formula & system & theory & result \\
\hline
two-atom system of uncharged Cd and Lu in free space & lowest-energy electronic state found & scalar-relativistic r2SCAN & energy spacing of the two most stable electronic configurations identified at an interatomic distance of 2.8 Å 0.37 eV \\
two-atom system of uncharged Li and Cs in free space & lowest-energy electronic state found & scalar-relativistic r2SCAN & energy spacing of the two most stable electronic configurations identified at an interatomic distance of 1.6 Å 0.12 eV; energy spacing of the two most stable electronic configurations identified at an interatomic distance of 1.8 Å 0.13 eV; energy spacing of the two most stable electronic configurations identified at an interatomic distance of 2 Å 0.08 eV; energy spacing of the two most stable electronic configurations identified at an interatomic distance of 2.2 Å 0.01 eV; energy spacing of the two most stable electronic configurations identified at an interatomic distance of 2.4 Å 0.15 eV; energy spacing of the two most stable electronic configurations identified at an interatomic distance of 2.6 Å 0.31 eV \\
an isolated pair of neutral K and Sn atoms & lowest electronic state found & scalar-relativistic r2SCAN & energy spacing of the two most stable electronic configurations identified at an interatomic distance of 2.2 Å 0.18 eV; energy spacing of the two most stable electronic configurations identified at an interatomic distance of 2.4 Å 0.66 eV \\
pair of neutral Sr atoms in vacuum & lowest-energy electronic state found & scalar-relativistic r2SCAN & energy spacing of the two most stable electronic configurations identified at an interatomic distance of 1.8 Å 0.19 eV; energy spacing of the two most stable electronic configurations identified at an interatomic distance of 2 Å 0.49 eV; energy spacing of the two most stable electronic configurations identified at an interatomic distance of 2.2 Å 0.62 eV; energy spacing of the two most stable electronic configurations identified at an interatomic distance of 2.4 Å 0.53 eV; energy spacing of the two most stable electronic configurations identified at an interatomic distance of 2.6 Å 0.40 eV; energy spacing of the two most stable electronic configurations identified at an interatomic distance of 2.8 Å 0.16 eV \\
two-atom system of uncharged Mg and I in free space & lowest-energy electronic state found & scalar-relativistic r2SCAN & energy spacing of the two most stable electronic configurations identified at an interatomic distance of 0.4 Å 0.41 eV; energy spacing of the two most stable electronic configurations identified at an interatomic distance of 0.5 Å 0.35 eV; energy spacing of the two most stable electronic configurations identified at an interatomic distance of 0.6 Å 0.57 eV \\
two-atom system of uncharged Fe and Nb in free space & lowest-energy electronic state found & scalar-relativistic r2SCAN & energy spacing of the two most stable electronic configurations identified at an interatomic distance of 0.35 Å 0.90 eV; energy spacing of the two most stable electronic configurations identified at an interatomic distance of 0.45 Å 0.86 eV; energy spacing of the two most stable electronic configurations identified at an interatomic distance of 0.5 Å 0.50 eV; energy spacing of the two most stable electronic configurations identified at an interatomic distance of 0.6 Å 0.19 eV; energy spacing of the two most stable electronic configurations identified at an interatomic distance of 0.7 Å 0.36 eV; energy spacing of the two most stable electronic configurations identified at an interatomic distance of 0.8 Å 0.34 eV \\
two-atom system of uncharged Br and Nb in free space & lowest-energy electronic state found & scalar-relativistic r2SCAN & energy spacing of the two most stable electronic configurations identified at an interatomic distance of 1.6 Å 0.25 eV; energy spacing of the two most stable electronic configurations identified at an interatomic distance of 1.8 Å 0.21 eV; energy spacing of the two most stable electronic configurations identified at an interatomic distance of 2 Å 0.53 eV; energy spacing of the two most stable electronic configurations identified at an interatomic distance of 2.2 Å 0.35 eV \\
two-atom system of uncharged Cl and Ta in free space & lowest-energy electronic state found & scalar-relativistic r2SCAN & energy spacing of the two most stable electronic configurations identified at an interatomic distance of 0.7 Å 0.05 eV; energy spacing of the two most stable electronic configurations identified at an interatomic distance of 0.8 Å 0.24 eV; energy spacing of the two most stable electronic configurations identified at an interatomic distance of 0.9 Å 0.78 eV; energy spacing of the two most stable electronic configurations identified at an interatomic distance of 1 Å 0.86 eV; energy spacing of the two most stable electronic configurations identified at an interatomic distance of 1.1 Å 0.66 eV; energy spacing of the two most stable electronic configurations identified at an interatomic distance of 1.2 Å 0.72 eV \\
an isolated pair of neutral H and S atoms & lowest electronic state found & scalar-relativistic r2SCAN & energy spacing of the two most stable electronic configurations identified at an interatomic distance of 0.05 Å 0.68 eV; energy spacing of the two most stable electronic configurations identified at an interatomic distance of 0.07 Å 0.98 eV \\
two-atom system of uncharged Sr and Ba in free space & lowest-energy electronic state found & scalar-relativistic r2SCAN & energy spacing of the two most stable electronic configurations identified at an interatomic distance of 1.2 Å 0.22 eV; energy spacing of the two most stable electronic configurations identified at an interatomic distance of 1.3 Å 0.01 eV; energy spacing of the two most stable electronic configurations identified at an interatomic distance of 1.4 Å 0.16 eV; energy spacing of the two most stable electronic configurations identified at an interatomic distance of 1.5 Å 0.22 eV; energy spacing of the two most stable electronic configurations identified at an interatomic distance of 1.6 Å 0.07 eV; energy spacing of the two most stable electronic configurations identified at an interatomic distance of 1.8 Å 0.01 eV \\
two-atom system of uncharged Be and Xe in free space & lowest-energy electronic state found & scalar-relativistic r2SCAN & energy spacing of the two most stable electronic configurations identified at an interatomic distance of 0.6 Å 0.02 eV; energy spacing of the two most stable electronic configurations identified at an interatomic distance of 0.7 Å 0.19 eV; energy spacing of the two most stable electronic configurations identified at an interatomic distance of 0.8 Å 0.39 eV; energy spacing of the two most stable electronic configurations identified at an interatomic distance of 0.9 Å 0.61 eV; energy spacing of the two most stable electronic configurations identified at an interatomic distance of 1 Å 0.31 eV; energy spacing of the two most stable electronic configurations identified at an interatomic distance of 1.1 Å 0.10 eV \\
two-atom system of uncharged Ba and Tl in free space & lowest-energy electronic state found & scalar-relativistic r2SCAN & energy spacing of the two most stable electronic configurations identified at an interatomic distance of 2.4 Å 0.32 eV; energy spacing of the two most stable electronic configurations identified at an interatomic distance of 2.6 Å 0.65 eV; energy spacing of the two most stable electronic configurations identified at an interatomic distance of 2.8 Å 0.77 eV \\
an isolated pair of neutral Si and Hf atoms & lowest electronic state found & scalar-relativistic r2SCAN & energy spacing of the two most stable electronic configurations identified at an interatomic distance of 1.1 Å 0.35 eV; energy spacing of the two most stable electronic configurations identified at an interatomic distance of 1.2 Å 0.23 eV; energy spacing of the two most stable electronic configurations identified at an interatomic distance of 1.3 Å 0.08 eV; energy spacing of the two most stable electronic configurations identified at an interatomic distance of 1.4 Å 0.11 eV; energy spacing of the two most stable electronic configurations identified at an interatomic distance of 1.5 Å 0.22 eV; energy spacing of the two most stable electronic configurations identified at an interatomic distance of 1.6 Å 0.01 eV \\
an isolated pair of neutral Mg and Sr atoms & lowest electronic state found & scalar-relativistic r2SCAN & energy spacing of the two most stable electronic configurations identified at an interatomic distance of 1.6 Å 0.84 eV; energy spacing of the two most stable electronic configurations identified at an interatomic distance of 1.8 Å 0.70 eV; energy spacing of the two most stable electronic configurations identified at an interatomic distance of 2 Å 0.45 eV; energy spacing of the two most stable electronic configurations identified at an interatomic distance of 2.2 Å 0.14 eV; energy spacing of the two most stable electronic configurations identified at an interatomic distance of 2.4 Å 0.18 eV; energy spacing of the two most stable electronic configurations identified at an interatomic distance of 2.6 Å 0.42 eV \\
two-atom system of uncharged Cr and Au in free space & lowest-energy electronic state found & scalar-relativistic r2SCAN & energy spacing of the two most stable electronic configurations identified at an interatomic distance of 0.7 Å 0.98 eV; energy spacing of the two most stable electronic configurations identified at an interatomic distance of 0.8 Å 0.17 eV; energy spacing of the two most stable electronic configurations identified at an interatomic distance of 0.9 Å 0.13 eV; energy spacing of the two most stable electronic configurations identified at an interatomic distance of 1 Å 0.98 eV; energy spacing of the two most stable electronic configurations identified at an interatomic distance of 1.1 Å 0.55 eV; energy spacing of the two most stable electronic configurations identified at an interatomic distance of 1.2 Å 0.03 eV \\
two-atom system of uncharged Cu and La in free space & lowest-energy electronic state found & scalar-relativistic r2SCAN & energy spacing of the two most stable electronic configurations identified at an interatomic distance of 2 Å 0.14 eV; energy spacing of the two most stable electronic configurations identified at an interatomic distance of 2.2 Å 0.04 eV \\